Computed values

According to r2SCAN meta-GGA, CaYPd (I4mm, No. 107) has an unscreened free-electron (Drude) plasma energy of 4.30 eV, a minimum unscreened plasma energy over polarizations of 4.25 eV, a position of the lowest plasmon resonance of 10.06 eV, a plasmonic quality factor −ε1/ε2 at 633 nm of 0.96, a fraction of incident sunlight absorbed by an opaque specimen of 39 % and a light transmittance τv of a 10 nm layer of 50 %.

At the r²SCAN+rVV10 level, Tl₃Bi₂PuSe₆ (C2/m, No. 12) shows a ΔEf of -0.80 eV atom⁻¹.

At the r2SCAN meta-GGA level, ZnH₄C₄O₄ (C2/c, No. 15) shows a number of 2p electrons per oxygen atom in filled states of 4.8 and an occupied O 2p band center relative to the valence band maximum of -2.91 eV.

At the r2SCAN meta-GGA level, Sc₁₀C₃Bi₄ (I4/mmm, No. 139) shows an unscreened free-electron (Drude) plasma energy of 2.96 eV, a minimum unscreened plasma energy over polarizations of 1.79 eV, a position of the lowest plasmon resonance of 15.02 eV, a fraction of incident sunlight absorbed by an opaque specimen of 55 %, a light transmittance τv of a 10 nm layer of 44 % and an energy width ΔE of the hyperbolic window of 0.00 eV.

According to r2SCAN meta-GGA, Y₂CuIn (P4/mmm, No. 123) has an interband ε2 averaged over 800–2500 nm of 19.

At the HSE06 hybrid DFT level, double perovskite Ba₂ZnMoO₆ shows a calculated minimum direct energy gap of 3.68 eV and a calculated SOC-corrected band gap of 3.60 eV.

According to r2SCAN meta-GGA, LaPd₁₀Cu₂ (Fmmm, No. 69) has a La 5d contribution to N(EF) in states per eV per La atom of 0.22, a La 4f contribution to N(EF) in states per eV per La atom of 0.016, a Pd 4d contribution to N(EF) in states per eV per Pd atom of 0.96 and a Cu 3d contribution to N(EF) in states per eV per Cu atom of 0.35.

At the r2SCAN meta-GGA level, MnNi₉Zn₂ (P4/mmm, No. 123) shows a dNN(Ni–Ni) of 2.49 angstrom, a NN Ni–Zn separation of 2.49 angstrom and a NN Mn–Ni separation of 2.50 angstrom.